Calculated properties

BiO2TlXe (space group Cmcm) was studied in r2SCAN+rVV10, where its formation energy equals -0.86 eV per atom.
H3O2P (space group P21) was studied in optB86b-vdW, where its volume equals 9.8 Å³ per atom.
Al3CoRe4 (space group P4/mmm) was studied in r²SCAN, where its formation energy equals -0.35 eV per atom.
MnHfO3 (space group R3c) was studied in r2SCAN+U, where its volume equals 12.1 Å³ per atom.
Within r2SCAN+U, FeO3Tl (space group Pnma) is found to have a weak magnetisation μ0M of 9.6 mT.
Within r2SCAN+rVV10, AlAs2LiMg (space group P-4m2) is found to have a density of 3.35 g/cm³, an energy above competing phases of 127 meV/atom and a cohesive energy of 3.31 eV/atom.
Within r2SCAN+D4, AuBr7Te (space group P-1) is found to have a formation energy of -0.29 eV per atom.
Within HSE06, Be3H4Cl2 (space group P1) is found to have a formation energy of -0.54 eV per atom.